Q: What does GGA-PBEsol give for LiSr2RuO6 [I4/m] (remark: doubtful)?
A: The formation energy is -2.0 eV/atom.

Task: estimate the GGA-PBEsol result for tetragonal Nb3Ru4Ti [No. 139].
Answer: volume 15 Å³/atom